Compound	Symmetry	System	Theory	Remark	Result
gaseous HfI3	-	name: hafnium triiodide	CCSD(T)//ωB97X-D3(BJ)	not checked against measurements; a ground state's spin is unsure; probably a little low, as the bonds to iodine come out too short	anion vertical detachment energy 1.55 eV
periclase (magnesium monoxide)	-	Ni substituting for Mg	DD-RSH-CAM	-	distance from the Ni atom to its nearest neighbour, O (charge +2) 1.95 Å; displacement of the Ni atom from the lattice site (charge +2) 0.00 Å; distance from the Ni atom to its nearest neighbour, O (charge +1) 2.00 Å; displacement of the Ni atom from the lattice site (charge +1) 0.00 Å; distance from the Ni atom to its nearest neighbour, O (charge 0) 2.11 Å; displacement of the Ni atom from the lattice site (charge 0) 0.00 Å
CH3N(CH3)CH2C(CH3)O adsorbed on Si-terminated NiSi2(111)	-	-	detailed balance with unit sticking on rev-vdW-DF2	this method missed its lab check on binding energies	log10 of the desorption rate constant in s⁻¹ (200 °C) 1.4; log10 of the desorption rate constant in s⁻¹ (300 °C) 4.7; log10 of the desorption rate constant in s⁻¹ (400 °C) 7.0
CuAl	C2/m, no. 12	Al vacancy, Wyckoff multiplicity 4, site symmetry m, lowest such form found, β = 125°	RPBE + dilute-defect thermodynamics	the same calculation in r2SCAN missed its lab check on diffusion in compounds	effective (Arrhenius) formation energy at 300 °C (stoichiometric crystal) 1.19 eV; effective (Arrhenius) formation energy at 300 °C (0.2 at.% excess Al) 1.44 eV; effective (Arrhenius) formation energy at 300 °C (0.2 at.% excess Cu) 1.01 eV
P in place of one Si atom 2.7 Å below the Si-terminated hexagonal MoSi2(10-11) surface	-	-	rev-vdW-DF2	this method missed its lab check on pure metals	substitution energy (P taken from gaseous PH3 minus 3/2 H2, Si returned to solid Si) -0.17 eV; segregation energy (from the like site 4.5 Å deep, negative if this site is favored) -0.09 eV
a-SiN:H with 20 at.% H (Si44N62H26 model)	-	reaction Si-H + HF → Si-F + H2 of one molecule with one Si-H bond, for one reaction site picked to give a low-energy product, where H bonded to 1 Si is displaced from Si bonded to 1 H and 3 N, breaking a 1.49 Å bond	PBE0-D3(BJ) on r2SCAN+rVV10 geometries	barely checked against measurements; the glass is a bond-switching model; probably about 0.2 eV too low, to judge by coupled cluster on molecules	transition-state energy (relative to the free gas and the empty glass) 1.04 eV; activation barrier (from the molecule's lowest state beside the bond) 1.11 eV
reaction HCl* → Cl* + H* on Al/Ni-terminated NiAl(110) precovered with 8.5 O per nm²	-	surface cell area 0.94 nm²	r2SCAN+rVV10//rev-vdW-DF2	the same calculation in rev-vdW-DF2 missed its lab check on clean surfaces' barriers; the barrier may be too high, as the path starts above the reactants' lowest state; the surface itself rearranges; the layer rearranges into a higher form than its reference, and a lower one may exist	activation barrier from the adsorbed reactant 0.81 eV; energy of the transition state relative to the gas-phase reactant 0.51 eV; energy of the transition state less that on the clean surface, both relative to the gas 0.61 eV
Pt(111) (clean surface)	-	C atom (in C9H9O3Ru; bonded to O and Ru, and to Pt of the surface; one of 2 alike) of the adsorbed product of the step Ru(dmbd)(CO)3 → C9H9O3Ru* + H* (Ru(dmbd)(CO)3 dissociates at a C-H bond of one of the diene's methyls; dmbd = 2,3-dimethylbutadiene), at a coverage of 0.94/nm²	PBEsol ΔSCF on r2SCAN+rVV10 geometries	its lab check passed, but had no case like this; the program warned about the relaxation's electronic state; the product may have lower forms	core-level C 1s binding energy (from the Fermi level, calibrated to one measured line) 285.89 eV
β-Si3N4(0001) with 6.0 NH2 and 6.0 NH per nm²	-	band of the antisymmetric N-C stretch of CH3 bonded to N (mixed with the skeletal bend at Si bonded to C and three N; 2 modes per cell) at the reacting site after the step N-H* + SiMe2(NMe2)2 → N-SiMe(NMe2)2* + CH4, 1.5 nm² cell	r2SCAN+rVV10	not checked against measurements; the product may have lower forms	infrared intensity (per cell, field normal to the surface) 22 km/mol
Σ3 [1-10] (55-4)/(-1-18) asymmetrical tilt grain boundary in bcc tungsten	-	-	r2SCAN meta-GGA	not checked against measurements	work of separation 6.54 J/m²
amorphous InGaZnO4 with 6.9 OH per nm²	-	reaction O-MoO2Cl* + H2O → O-MoO2(OH)* + HCl (co-reactant's ligand exchange; following O-H* + MoO2Cl2 → O-MoO2Cl* + HCl; the grafted Mo is bonded to one O and one OH of the surface), 1.16 nm² cell	ωB97M-V//r2SCAN+rVV10	r2SCAN+rVV10 missed its lab check on barriers; a higher saddle may lie on the way; no saddle was found; one patch of a glass that a learned potential made; the barrier may be largely the molecule's release from another site	activation barrier (from the adsorbed state) 1.45 eV
a (110) superlattice of perovskite SrTiO3 and CaZrO3	-	1 and 1 cation planes in turn, stress-free, space group Ccc2, pseudocubic axes a ≤ b	DFT (PBEsol)	not checked against measurements	lattice constant a 3.922 Å; lattice constant b 3.922 Å; lattice constant c 4.053 Å; volume per formula unit 62.33 Å³; mean bond angle at the anions that join octahedra 152.9 degrees; largest deviation of a cell angle from 90° 0.1 degrees
alpha-quartz silicon(IV) oxide	-	H–B defect pair (H_i–B_Si), charge +1, spin 1/2, about C1 symmetry, nucleus: H with 1 O at 0.98 Å, part of the defect, 2.92 Å from the atom with the most spin	HSE06 hybrid DFT	HSE06, which gave the structure, may spread the hole too far	isotropic ¹H hyperfine coupling a 0.09 MHz; axial ¹H hyperfine coupling b (A∥ = a + 2b) 2.46 MHz; net spin on the atom (in its Voronoi cell) -0.001 electrons
hydroxylated α-Al2O3(0001), with 15.3 bridging OH per nm², after adsorbing 1.5 HCl per nm²	-	removal of one surface atom as H2O(g), 1.37 nm² cell	r2SCAN+rVV10	not checked against measurements; an upper bound	removal energy (at the easiest site found, with any ligands taken from the surface) 1.34 eV
aqueous cleavage of the Si-C bond of Si(OH)2-CH2 in the ring Si(OH)2CH2(SiH2CH2)2 (a cluster model of SiC or SiCO) by F⁻	-	3 extra explicit H2O, [etchant] = 1 M, associative pathway	ωB97M-V/C-PCM//B3LYP-D4	this method missed its lab check; the change with temperature is unreliable	log10 of the Eyring rate per bond in s⁻¹ (80 °C, 1 mol/L of etchant) -9.0
ZrIrSi	Pnma, no. 62	r²SCAN meta-GGA geometry, axes labelled c, a, b from longest to shortest	PBEsol + Boltzmann transport with a constant relaxation time	the same calculation in r2SCAN missed its lab check on Hall coefficients for a constant mean free path; the mean Hall coefficient's sign depends on the scattering that is assumed	ordinary weak-field Hall coefficient at 295 K (negative if electron-like) (field along a) -0.427 ×10⁻¹⁰ m³/C; ordinary weak-field Hall coefficient at 295 K (negative if electron-like) (field along b) 2.17 ×10⁻¹⁰ m³/C; ordinary weak-field Hall coefficient at 295 K (negative if electron-like) (field along c) -1.83 ×10⁻¹⁰ m³/C; ordinary weak-field Hall coefficient at 295 K (negative if electron-like) (averaged over directions) -0.028 ×10⁻¹⁰ m³/C
wurtzite gallium mononitride	P63mc, no. 186	Ru substituting for Ga, defect charge +1, conc. 1E20 cm-3, w/o free-carrier scattering, directional avg.	r2SCAN + T-matrix and Boltzmann transport	this method missed its lab check on dopants that give free carriers; the defect's scattering is probably a little low	reduction of the lattice thermal conductivity at 300 K 41 %; added thermal resistivity at 300 K 2.9 m K/kW
Zn interstitial in a-Si4O5N2	-	charge q = 0, average of all cells	DD-PBE0 on r2SCAN geometries	not checked against measurements; a learned potential made the glass	barrier to migrate 10 Å from its lowest site 2.41 eV
B33 HfNi	Cmcm	r2SCAN structure, axes a < c < b	HSE06 + Boltzmann transport with a constant mean free path	not checked against measurements	transverse orbital magnetoresistance Δρ/ρ (averaged over three axes, with field times mean free path at 100 T nm) 0.93 %; transverse orbital magnetoresistance Δρ/ρ (averaged over three axes, with field times mean free path at 1000 T nm) 33 %; longitudinal orbital magnetoresistance Δρ/ρ (averaged over three axes, with field times mean free path at 100 T nm) 0.50 %; longitudinal orbital magnetoresistance Δρ/ρ (averaged over three axes, with field times mean free path at 1000 T nm) 16 %
elemental silicon (Si)	Fd-3m, no. 227	coherent twin interface on the (111) plane, biaxially stretched by 2% in the plane, recurring with a period of 34 Å	HSE06 on r2SCAN geometries	not checked against measurements; a shift away from the gap comes only from the repetition	calculated band gap narrowing -0.012 eV; valence band edge relative to the perfect crystal's -0.004 eV; conduction band edge relative to the perfect crystal's 0.007 eV
Ru(0001) with adsorbed CCHCHCHC	-	-	r2SCAN+rVV10//rev-vdW-DF2	the same calculation in rev-vdW-DF2 missed its lab check	formation energy (against CH4(g) and H2(g)) 4.27 eV
zinc-blende GeSi	F-43m	interstitial Cu, ordered model, charge +1	r2SCAN + T-matrix	not checked against measurements; the real, disordered material conducts heat much less well; rough, as an atom is too loosely held to be harmonic	resonant phonon-scattering frequency 1.7 THz
In-Ga-Zn oxide (amorphous, 3:1:2 metal atomic ratio)	-	O atom (of a hydroxyl; neighbours Zn at 2.08 Å (which has 5 O), In at 2.27 Å (6 O), In at 2.31 Å (4 O); H at 0.976 Å; 0.98 Å from the defect) at interstitial H (charge -1; as a hydroxyl; nearest metals Zn at 2.3 Å, In at 2.4 Å, In at 2.7 Å, In at 2.8 Å and In at 3.0 Å)	r2SCAN meta-GGA	such values missed their lab check; a learned potential made the glass; metals trap two of the electrons, and in HSE06 such forms are almost never as stable as charge +1; includes a lasting rearrangement of the glass	quadrupole coupling C_Q of ¹⁷O -5.91 MHz; field-gradient asymmetry η 0.27
gaseous Mo(iPrCp)⁻	-	septet, anion of: (isopropylcyclopentadienyl)molybdenum	r2SCAN-D4//ωB97X-D3(BJ)	-	electronic energy of the triplet relative to the septet 0.78 eV; electronic energy of the quintet relative to the septet 0.64 eV